Computed values

According to DFT-r2SCAN, Ce2CdSb4 (P-4m2) has a density ρ of 7.03 g/cm³, an energy above the convex hull of competing phases of -16 meV/atom, an E$_{coh}$ of 3.61 eV per atom and a density of states at the Fermi level of 0.49 per eV per atom.

According to DFT-r2SCAN, La$_6$Co$_{13}$Pb (I4/mcm, #140) has a density ρ of 7.84 g/cm³, an energy above the convex hull of competing phases of 14 meV/atom, an E$_{coh}$ of 4.51 eV per atom and a density of states at the Fermi level of 0.63 per eV per atom.